Simulation summary

Task: estimate the HSE06 hybrid DFT result for the Li_Al-Hf_Al complex in 2H-AlN (charge +1, spin 1, about Cs symmetry, nucleus: Al with 4 N at 1.87 to 1.89 Å, 1.89 Å from the atom with the most spin, mean of 2 alike, the lower in isotropic coupling's size of 2 such) (remark: the isotropic part lacks core polarization).
Answer: ²⁷Al principal hyperfine constant Aii (smallest in magnitude) -12.6 MHz, principal ²⁷Al hyperfine coupling of second-largest magnitude -14.2 MHz and principal ²⁷Al hyperfine coupling of largest magnitude -14.6 MHz

Task: estimate the HSE06 hybrid DFT result for the Irᵢ defect in α-Al₂O₃ (charge +2, spin 1/2, about Ci symmetry, nucleus: Al with 6 O at 1.78 to 2.15 Å, 2.29 Å from the atom with the most spin, mean of 2 alike) (remark: the isotropic part lacks core polarization).
Answer: ²⁷Al principal hyperfine constant Aii (smallest in magnitude) -9.01 MHz, principal ²⁷Al hyperfine coupling of second-largest magnitude -11.5 MHz and principal ²⁷Al hyperfine coupling of largest magnitude -11.6 MHz